1. SnRhF6 (R-3): GGA-PBEsol DOS within ~0.2 eV of EF 0.315 states/eV per atom
2. ZrMnZn3Hg (R3m), +2.4% uniaxial strain along [0001]: MVS net magnetic moment μ 0.32 μB per atom
3. Ca2AgBiS4 (P2/m, monoclinic): PET-MAD-S 1.6 (machine-learned potential) cell volume per atom 23.0 Å3/atom
4. Ti2Co4Al3 (P-3m1, trigonal): r2SCAN-L (remark: doubtful: it includes the strain energy of another functional's geometry) enthalpy of formation -0.55 eV per atom